Calculated properties

According to optB88-vdW, a 2D slab of SnPt2S2Se4 (space group C2/m) (2 ML) has an ionisation energy of 5.85 eV.
At the HSEsol level, a 2D slab of ordered MoSe1.5Te0.5 (remark: doubtful) shows an ionisation energy of 5.91 eV.
At the AM05 level, a neutral Ti vacancy (VTi) in TiSnS4 (space group P2221) (24-atom supercell, referenced to the pure elements) (remark: doubtful: it includes the strain energy of another functional's geometry) shows a ΔEf of 5.20 eV.
According to r2SCAN+D3(BJ)-ATM+SOC, the (110) facet of TiV2Ir (space group F-43m) (t_film = 8.5 Å) (remark: doubtful: it includes the strain energy of another functional's geometry) has a γ_surf of 3.06 J m⁻².
According to TASK, a Bi substitutional on S (BiS) (site 1 of 6) in MgCd2S3 (space group P3m1) (1 out of 18) has a total magnetic moment per cell of 1.006 Bohr magnetons and a largest atomic spin magnetic moment of 0.380 Bohr magnetons.
At the PBEsol level, a Na substitutional on vanadium (Na(V)) (site 2 of 4) in SrV4O10 (space group P-1) (1 out of 8) shows a total magnetic moment per cell of 0.000 Bohr magnetons and a largest atomic spin magnetic moment of 0.618 Bohr magnetons.
According to r2SCAN+D3(BJ)-ATM, a neutral Ga antisite on the Ti site (GaTi) in Ti2ZnGa (space group P4/mmm) (32-atom simulation cell) has a density of states N(E) averaged over approximately EF ± 0.4 eV of 0.732 states/eV per atom.
According to PBEsol, the (100) facet of LaMnFeSi2 (space group I-4m2) (t_film = 4.0 Å) has a workfunction of 3.66 eV.
At the HSE06 level, a S substitutional on B (SB) in CrB-type nickel monoboride (1 out of 12) shows a density of states N(E) averaged over approximately EF ± 0.4 eV of 0.244 states/eV per atom.
At the r2SCAN level, the (101) surface of Y3Ru2Zn (space group P4/mmm) (12.9 Å film) shows a theoretical bandgap energy of 0.00 eV.
According to PET-MAD-S 1.6 (machine-learned potential), a neutral Zr vacancy (VZr) in LaZr2Ir2 (space group I4/mmm) (25-atom supercell, referenced to the pure elements) has a ΔEf of 2.37 eV.
According to PBEsol, a neutral La vacancy in LaAu2Ge2 (space group I4/mmm) (25-atom cell, from the pure elements) has a ΔEf of 4.24 eV.
At the HSE06 level, a Sb substitutional on As (SbAs) (site 4 of 4) in ordered In0.8Ga0.2P0.2As0.8 (space group Cm) (dopant: Sb, 12.5%) shows a theoretical largest gap near EF of 0.537 eV and a theoretical occupied-unoccupied gap of 0.537 eV.
At the HSE06 level, Pd4Au3Al (space group I4/mmm) shows a density of states N(E) averaged over approximately EF ± 0.2 eV of 0.155 states/eV per atom.
According to HSE12, the (10-10) facet of Mg2Ga (space group R32) (t_film = 4.6 Å) (remark: doubtful) has a density of states N(E) averaged over approximately EF ± 0.2 eV of 0.325 states/eV per atom.
According to PBEsol, the (110) facet of half-Heusler lithium zinc arsenide (space group F-43m) (t_film = 4.2 Å) has a theoretical bandgap energy of 1.38 eV. Experimentally, bulk LiZnAs (F-43m) has a band gap of 1.5 eV (direct).
At the rev-vdW-DF2 level, the (100) facet of WPd3 (space group Pmmn) (t_film = 9.0 Å) shows a density of states N(E) averaged over approximately EF ± 0.2 eV of 0.850 states/eV per atom.
At the PET-OMat-S (machine-learned potential) level, MgNiSi (space group Pnma) shows a cell volume per atom of 14.3 Å³ per atom.
According to LDA, the (111) facet of Rh3Ni (space group Pm-3m) (t_film = 4.3 Å) (remark: doubtful: it includes the strain energy of another functional's geometry) has a γ_surf of 2.60 J m⁻².
At the HSE06 level, a Si substitutional on P (SiP) in ordered Ba2AuAs0.5P0.5 (space group P2/m) (1 out of 4) shows a theoretical largest gap near EF of 0.481 eV, a theoretical occupied-unoccupied gap of 0.481 eV, a total magnetic moment per cell of 1 Bohr magnetons and a largest atomic spin magnetic moment of 0.558 Bohr magnetons.
According to PBEsol, a neutral Mg antisite on the Zr site (MgZr) (6-fold site) in MgZr3C2 (space group P63/mmc) (36-atom simulation cell) has a density of states N(E) averaged over approximately EF ± 0.4 eV of 0.585 states/eV per atom.
At the PET-OMat-S (machine-learned potential) level, a neutral Cu vacancy in Cu3AsS4 (space group P-43m) (32-atom cell, from the pure elements) shows a ΔEf of 0.73 eV.
At the PBEsol level, Ni3In2 (space group P63/mmc) shows a cell volume per atom of 14.8 Å³ per atom.
At the PBEsol level, an Au substitutional on S (AuS) (site 1 of 3) in hafnium trisulfide (space group P21/m) (1 out of 24) (remark: doubtful) shows a total magnetic moment per cell of 0.333 Bohr magnetons and a largest atomic spin magnetic moment of 0.154 Bohr magnetons.